Computed values

thermal ALD of Ni₂Si on Ni-terminated δ-Ni₂Si(100) (b < a < c setting) using Ni(CO)₄ followed by Si₂H₆, doses: 10 Pa for 2 s then 100 Pa for 10 s, with 5 s purges by a mean-field microkinetic model on optB88-vdW//rev-vdW-DF2 (worse than guessing on published processes) (remark: this model missed its lab check; growth from the precursor alone may be false; the model has no sink for the precursor's carbon, so any that stays limits growth; saturation is unsure, as dense layers rebuild the surface; unlimited, CVD-like growth from an endless supply of gas, off the film's composition, with solid C favoured) => net Ni gain per ALD cycle at a substrate temperature of 200 °C 130000 atoms/nm², net Si gain per ALD cycle at a substrate temperature of 200 °C 270000 atoms/nm²